Simulation summary

According to r2SCAN+rVV10, the PrH2(110)/Ba2PbO4(001) interface has a shortest interfacial contact distance of 2.10 Å and a dipole potential step across the interface of -0.38 eV.

According to r2SCAN+rVV10 with HSE06 band edges, Cu3Sn(001) on AlF3(11-20) (remark: this method failed a lab check: a barrier's change between two metals on one substrate) has an electron injection barrier of 1.52 eV and a hole injection barrier of 9.23 eV.